First-principles data

## trigonal SrLaZn2Si2 (11-20) surface (space group P-3m1), t_film = 10.5 Å
HSE06 results
remark: doubtful: it includes the strain energy of another functional's geometry
E_surf: 1.2 J/m²

## orthorhombic Ti5In (010) surface (space group Amm2), t_film = 4.4 Å
HSE06 results
remark: doubtful: it includes the strain energy of another functional's geometry
E_surf: 1.8 J/m²

## SrNi4P2 (space group Cmmm), (100) surface, 9.7 Å film
WC results
remark: doubtful: it includes the strain energy of another functional's geometry
E_surf: 1.7 J/m²

## YTaN2O (space group Pmc21), (110) surface, 9.0 Å film
HISS results
remark: doubtful: it includes the strain energy of another functional's geometry
E_surf: 2.2 J/m²

## Heusler Zr2TiAl (110) surface, t_film = 4.8 Å
HSEsol results
remark: doubtful: it includes the strain energy of another functional's geometry
E_surf: 1.9 J/m²

## monoclinic Cd6S5Te (100) surface (space group C2), t_film = 6.3 Å
PBEsol results
E_surf: 0.4 J/m²

## monoclinic Ag2Cu7 (100) surface (space group C2/m), t_film = 10.4 Å
EAM (force field) results
E_surf: 1.2 J/m²

## monoclinic Ti2WCu4Al (010) surface (space group P21/m), t_film = 8.3 Å
r2SCAN results
E_surf: 2.1 J/m²

## rhombohedral Co2PdNi5 (11-20) surface (space group R3m), t_film = 5.0 Å
PET-OMat-S (machine-learned potential) results
E_surf: 2.1 J/m²

## CsCl-type NpAs (110) surface, t_film = 7.3 Å
r2SCAN results
remark: doubtful: it includes the strain energy of another functional's geometry
E_surf: 0.6 J/m²

## MnNi3Ga (space group C2/c), (001) surface, 8.2 Å film
HSE06 results
remark: doubtful: it includes the strain energy of another functional's geometry
E_surf: 1.5 J/m²

## tetragonal MgCoGe (100) surface (space group P4/nmm), t_film = 5.8 Å
r2SCAN+rVV10 results
E_surf: 1.7 J/m²

## hexagonal Ti2CuAl3 (10-10) surface (space group P63/mmc), t_film = 8.9 Å
PBEsol results
E_surf: 1.9 J/m²

## monoclinic Ta3MoN4 (110) surface (space group P2/m), t_film = 10.0 Å
MACE-MPA-0 (machine-learned potential) results
E_surf: 1.9 J/m²

## rhombohedral MgPb3S2Se2 (10-10) surface (space group R-3m), t_film = 3.6 Å
HSE06 results
E_surf: 0.4 J/m²

## MnFe3 (space group P63/mmc), (0001) surface, 9.7 Å film
HSE06 results
remark: doubtful: it includes the strain energy of another functional's geometry
E_surf: 1.9 J/m²

## tetragonal VRh2Ga (100) surface (space group I4/mmm), t_film = 7.8 Å
r2SCAN results
E_surf: 2.2 J/m²

## rhombohedral NiAgCu2 (11-20) surface (space group R-3m), t_film = 7.9 Å
r2SCAN results
remark: doubtful
E_surf: 1.4 J/m²

## TiV6Mo5 (space group Cmmm), (010) surface, 12.9 Å film
PBEsol results
E_surf: 2.9 J/m²

## tetragonal ordered Ga0.5Al0.5Sb (110) surface (space group I-42d), t_film = 17.4 Å
BLYP results
remark: doubtful: it includes the strain energy of another functional's geometry
E_surf: 0.4 J/m²

## hexagonal LaRhIn (10-10) surface (space group P-62m), t_film = 19.6 Å
PET-OMat-S (machine-learned potential) results
E_surf: 0.8 J/m²

## orthorhombic Ti3W (001) surface (space group Cmcm), t_film = 6.6 Å
PET-OMat-S (machine-learned potential) results
E_surf: 1.8 J/m²

## tetragonal ZrNb4Mn5 (101) surface (space group P4/mmm), t_film = 9.0 Å
PET-OMat-S (machine-learned potential) results
E_surf: 2.5 J/m²

## orthorhombic LiInS2 (100) surface, t_film = 6.9 Å
PET-OMat-S (machine-learned potential) results
E_surf: 0.4 J/m²

## cubic MnRhNiAl (110) surface (space group F-43m), t_film = 4.1 Å
TM results
remark: doubtful: it includes the strain energy of another functional's geometry
E_surf: 2.3 J/m²

## orthorhombic CaY2Se4 (110) surface (space group Imma), t_film = 8.7 Å
PBEsol results
E_surf: 0.4 J/m²

## Ag2SiTe3 (space group P21/c), (010) surface, 3.6 Å film
PBEsol results
E_surf: 0.3 J/m²

## orthorhombic LaFe2C2 (010) surface (space group Fddd), t_film = 8.5 Å
PBEsol results
E_surf: 1.7 J/m²

## SrAu6Si (space group R-3m), (11-20) surface, 10.1 Å film
PET-MAD-S 1.6 (machine-learned potential) results
E_surf: 0.9 J/m²

## rhombohedral PtNi3 (10-10) surface (space group R-3m), t_film = 6.0 Å
MEAM (force field) results
E_surf: 1.8 J/m²

## CoPt2 (space group I4/mmm), (110) surface, 3.8 Å film
PET-OMat-S (machine-learned potential) results
E_surf: 2.1 J/m²

## ScNbO4 (space group C2/m), (110) surface, 7.4 Å film
r2SCAN results
E_surf: 0.7 J/m²